The (11-20) surface plane of ordered Hg0.5Zn0.5S0.5Se0.5 in R3m, no. 160 (4.1 Å film) was studied in GGA-PBEsol, where its conduction band minimum below the vacuum level equals 3.98 eV.